* gallium arsenide (GaAs), vacancy–silicon defect pair (V_As–Si_As), ground-state structure at each charge state q: DFT-r2SCAN minimum principal component of the elastic dipole tensor, charge state +2, Fermi level at the valence band maximum (positive for expansion) 8.2 eV, intermediate principal double-force moment of the defect (elastic dipole, positive = expansive), charge +2, Fermi level at the top of the valence band 9.6 eV, largest eigenvalue of the defect force-dipole tensor at charge +2, with the Fermi level at the valence band edge (positive when the defect expands the lattice) 10.1 eV
* 4H-silicon carbide, vanadium replacing silicon neighboring magnesium replacing silicon, ground-state structure at each charge state q: DFT-HSE06 (remark: not checked against measurements) P_min (q = 0), lowest principal value of the elastic dipole tensor P_ij (P > 0 for expansion) 9.2 eV, second-largest principal component of the elastic dipole tensor for charge state 0 (positive if the defect expands the lattice) 13.1 eV, highest principal component of the elastic dipole tensor, P_max (charge state 0, positive for expansion of the host) 18.3 eV
* BN [F-43m], Hf on B's site next to a vacancy of B, in the lowest form on its migration path: DFT-r2SCAN (remark: not checked against measurements) minimum principal component of the elastic dipole tensor, charge state -2, Fermi level at the valence band maximum (positive for expansion) 15.9 eV, intermediate principal double-force moment of the defect (elastic dipole, positive = expansive), charge -2, Fermi level at the top of the valence band 46.6 eV, largest eigenvalue of the defect force-dipole tensor at charge -2, with the Fermi level at the valence band edge (positive when the defect expands the lattice) 58.5 eV
* low quartz (silica), fluorine–aluminum defect pair (F_O–Al_Si), ground-state structure at each charge state q: DFT-HSE06 (remark: not checked against measurements) P_min (q = 0), lowest principal value of the elastic dipole tensor P_ij (P > 0 for expansion) 0.7 eV, second-largest principal component of the elastic dipole tensor for charge state 0 (positive if the defect expands the lattice) 1.7 eV, highest principal component of the elastic dipole tensor, P_max (charge state 0, positive for expansion of the host) 3.5 eV
* gallium nitride (GaN), magnesium–iron defect pair (Mg_Ga–Fe_Ga), ground-state structure at each charge state q: DFT-HSE06 (remark: not checked against measurements) minimum principal component of the elastic dipole tensor, charge state -1, Fermi level at the valence band maximum (positive for expansion) 4.7 eV, intermediate principal double-force moment of the defect (elastic dipole, positive = expansive), charge -1, Fermi level at the top of the valence band 4.8 eV, largest eigenvalue of the defect force-dipole tensor at charge -1, with the Fermi level at the valence band edge (positive when the defect expands the lattice) 5.1 eV
* wurtzite ZnO [P63mc], Ga on Zn's site next to N on O's site, in its lowest form at each charge: DFT-HSE06 (remark: not checked against measurements) P_min (q = 0), lowest principal value of the elastic dipole tensor P_ij (P > 0 for expansion) -0.6 eV, second-largest principal component of the elastic dipole tensor for charge state 0 (positive if the defect expands the lattice) -0.3 eV, highest principal component of the elastic dipole tensor, P_max (charge state 0, positive for expansion of the host) -0.3 eV
* β-gallium oxide [C2/m, No. 12], vacancy–titanium defect pair (V_Ga–Ti_Ga), ground-state structure at each charge state q: DD-r2SCAN (remark: the spin is unsure; the supercell may bias an open shell's anisotropy; not checked against measurements) minimum principal component of the elastic dipole tensor, charge state +1, Fermi level at the valence band maximum (positive for expansion) -7.2 eV, intermediate principal double-force moment of the defect (elastic dipole, positive = expansive), charge +1, Fermi level at the top of the valence band 1.8 eV, largest eigenvalue of the defect force-dipole tensor at charge +1, with the Fermi level at the valence band edge (positive when the defect expands the lattice) 5.5 eV
* sphalerite (zinc sulfide), chlorine–silver defect pair (Cl_S–Ag_Zn), ground-state structure at each charge state q: DFT-HSE06 (remark: not checked against measurements) minimum principal component of the elastic dipole tensor, charge state +1, Fermi level at the valence band maximum (positive for expansion) 3.2 eV, intermediate principal double-force moment of the defect (elastic dipole, positive = expansive), charge +1, Fermi level at the top of the valence band 7.6 eV, largest eigenvalue of the defect force-dipole tensor at charge +1, with the Fermi level at the valence band edge (positive when the defect expands the lattice) 9.0 eV
* C [Fd-3m], B on C's site next to S on C's site, in its lowest form at each charge: DD-r2SCAN minimum principal component of the elastic dipole tensor, charge state -1, Fermi level at the valence band maximum (positive for expansion) 5.0 eV, intermediate principal double-force moment of the defect (elastic dipole, positive = expansive), charge -1, Fermi level at the top of the valence band 17.4 eV, largest eigenvalue of the defect force-dipole tensor at charge -1, with the Fermi level at the valence band edge (positive when the defect expands the lattice) 67.9 eV
* wurtzite AlN [P63mc], Ca on Al's site next to Hf on Al's site, in its lowest form at each charge: DFT-r2SCAN (remark: not checked against measurements) minimum principal component of the elastic dipole tensor, charge state +1, Fermi level at the valence band maximum (positive for expansion) 24.0 eV, intermediate principal double-force moment of the defect (elastic dipole, positive = expansive), charge +1, Fermi level at the top of the valence band 24.6 eV, largest eigenvalue of the defect force-dipole tensor at charge +1, with the Fermi level at the valence band edge (positive when the defect expands the lattice) 28.3 eV
* sapphire (alumina), oxygen–germanium defect pair (O_i–Ge_Al), ground-state structure at each charge state q: DFT-r2SCAN (remark: not checked against measurements) minimum principal component of the elastic dipole tensor, charge state -1, Fermi level at the valence band maximum (positive for expansion) 6.7 eV, intermediate principal double-force moment of the defect (elastic dipole, positive = expansive), charge -1, Fermi level at the top of the valence band 21.5 eV, largest eigenvalue of the defect force-dipole tensor at charge -1, with the Fermi level at the valence band edge (positive when the defect expands the lattice) 24.0 eV
* α-quartz germanium dioxide, sulfur replacing oxygen, ground-state structure at each charge state q: DFT-r2SCAN (remark: not checked against measurements) P_min (q = 0), lowest principal value of the elastic dipole tensor P_ij (P > 0 for expansion) 2.3 eV, second-largest principal component of the elastic dipole tensor for charge state 0 (positive if the defect expands the lattice) 3.9 eV, highest principal component of the elastic dipole tensor, P_max (charge state 0, positive for expansion of the host) 7.9 eV
* zinc-blende InP [F-43m], Nb on In's site, in its lowest form at each charge: DFT-HSE06 minimum principal component of the elastic dipole tensor, charge state +1, Fermi level at the valence band maximum (positive for expansion) -1.5 eV, intermediate principal double-force moment of the defect (elastic dipole, positive = expansive), charge +1, Fermi level at the top of the valence band -1.5 eV, largest eigenvalue of the defect force-dipole tensor at charge +1, with the Fermi level at the valence band edge (positive when the defect expands the lattice) -0.5 eV
* CuAu-I ordered In0.5Ga0.5As, zinc–tellurium defect pair (Zn_Ga–Te_As), chemically ordered alloy, most stable configuration at every charge state: DD-r2SCAN (remark: not checked against measurements) P_min (q = 0), lowest principal value of the elastic dipole tensor P_ij (P > 0 for expansion) 4.5 eV, second-largest principal component of the elastic dipole tensor for charge state 0 (positive if the defect expands the lattice) 4.5 eV, highest principal component of the elastic dipole tensor, P_max (charge state 0, positive for expansion of the host) 5.8 eV
* cubic scandium oxide, copper interstitial, in the lowest-energy configuration along its migration path: DFT-HSE06 (remark: a rival form or path lies close; the supercell may bias an open shell's anisotropy; not checked against measurements) minimum principal component of the elastic dipole tensor, charge state +2, Fermi level at the valence band maximum (positive for expansion) 5.8 eV, intermediate principal double-force moment of the defect (elastic dipole, positive = expansive), charge +2, Fermi level at the top of the valence band 10.6 eV, largest eigenvalue of the defect force-dipole tensor at charge +2, with the Fermi level at the valence band edge (positive when the defect expands the lattice) 13.2 eV
* m-hafnium oxide, indium–indium defect pair (In_Hf–In_Hf), ground-state structure at each charge state q: DFT-HSE06 (remark: the pair may not be bound; not checked against measurements) minimum principal component of the elastic dipole tensor, charge state -2, Fermi level at the valence band maximum (positive for expansion) 6.1 eV, intermediate principal double-force moment of the defect (elastic dipole, positive = expansive), charge -2, Fermi level at the top of the valence band 6.9 eV, largest eigenvalue of the defect force-dipole tensor at charge -2, with the Fermi level at the valence band edge (positive when the defect expands the lattice) 16.1 eV
* c-indium oxide, tin–nitrogen defect pair (Sn_In–N_O), ground-state structure at each charge state q: DFT-r2SCAN (remark: the supercell may bias an open shell's anisotropy; not checked against measurements) minimum principal component of the elastic dipole tensor, charge state +1, Fermi level at the valence band maximum (positive for expansion) -1.0 eV, intermediate principal double-force moment of the defect (elastic dipole, positive = expansive), charge +1, Fermi level at the top of the valence band 0.0 eV, largest eigenvalue of the defect force-dipole tensor at charge +1, with the Fermi level at the valence band edge (positive when the defect expands the lattice) 2.2 eV
* germanium (Ge), divacancy (V2) (V_Ge–V_Ge), ground-state structure at each charge state q: DFT-HSE06 (remark: the spin is unsure) minimum principal component of the elastic dipole tensor, charge state -3, Fermi level at the valence band maximum (positive for expansion) -18.2 eV, intermediate principal double-force moment of the defect (elastic dipole, positive = expansive), charge -3, Fermi level at the top of the valence band -10.3 eV, largest eigenvalue of the defect force-dipole tensor at charge -3, with the Fermi level at the valence band edge (positive when the defect expands the lattice) -8.9 eV
* C-type yttrium oxide, calcium–calcium defect pair (Ca_Y–Ca_Y), ground-state structure at each charge state q: DFT-HSE06 (remark: not checked against measurements) P_min (q = 0), lowest principal value of the elastic dipole tensor P_ij (P > 0 for expansion) 1.0 eV, second-largest principal component of the elastic dipole tensor for charge state 0 (positive if the defect expands the lattice) 9.7 eV, highest principal component of the elastic dipole tensor, P_max (charge state 0, positive for expansion of the host) 11.6 eV
* tetragonal rutile tin dioxide, cobalt replacing tin, ground-state structure at each charge state q: DFT-HSE06 (remark: the supercell may bias an open shell's anisotropy; not checked against measurements) minimum principal component of the elastic dipole tensor, charge state -1, Fermi level at the valence band maximum (positive for expansion) -6.0 eV, intermediate principal double-force moment of the defect (elastic dipole, positive = expansive), charge -1, Fermi level at the top of the valence band -5.2 eV, largest eigenvalue of the defect force-dipole tensor at charge -1, with the Fermi level at the valence band edge (positive when the defect expands the lattice) -4.0 eV
* aluminum arsenide (AlAs), gold interstitial, in the lowest-energy configuration along its migration path: DFT-HSE06 (remark: a rival form or path lies close; not checked against measurements) minimum principal component of the elastic dipole tensor, charge state +1, Fermi level at the valence band maximum (positive for expansion) 7.5 eV, intermediate principal double-force moment of the defect (elastic dipole, positive = expansive), charge +1, Fermi level at the top of the valence band 9.3 eV, largest eigenvalue of the defect force-dipole tensor at charge +1, with the Fermi level at the valence band edge (positive when the defect expands the lattice) 9.3 eV
* ordered Hf0.5Zr0.5O2 [Pc, No. 7], titanium–magnesium defect pair (Ti_Hf–Mg_Hf), chemically ordered alloy, most stable configuration at every charge state: DFT-HSE06 (remark: not checked against measurements) minimum principal component of the elastic dipole tensor, charge state -2, Fermi level at the valence band maximum (positive for expansion) -4.5 eV, intermediate principal double-force moment of the defect (elastic dipole, positive = expansive), charge -2, Fermi level at the top of the valence band 0.8 eV, largest eigenvalue of the defect force-dipole tensor at charge -2, with the Fermi level at the valence band edge (positive when the defect expands the lattice) 2.1 eV
* hafnon (hafnium silicate), silicon–nitrogen defect pair (Si_Hf–N_O), ground-state structure at each charge state q: DFT-r2SCAN (remark: not checked against measurements) minimum principal component of the elastic dipole tensor, charge state +1, Fermi level at the valence band maximum (positive for expansion) -20.0 eV, intermediate principal double-force moment of the defect (elastic dipole, positive = expansive), charge +1, Fermi level at the top of the valence band -15.5 eV, largest eigenvalue of the defect force-dipole tensor at charge +1, with the Fermi level at the valence band edge (positive when the defect expands the lattice) -0.8 eV
* nickel (Ni), molybdenum–vacancy pair (V_Ni–Mo_Ni), in the lowest-energy configuration along its migration path: DFT-PBEsol (remark: a rival form or path lies close; the same calculation in RPBE missed its lab check) algebraically smallest eigenvalue of P_ij, the elastic dipole tensor (positive if the crystal expands) 0.9 eV, second-largest principal component of the elastic dipole tensor (positive if the defect expands the lattice) 0.9 eV, largest principal value of the elastic dipole tensor (positive for lattice expansion) 1.0 eV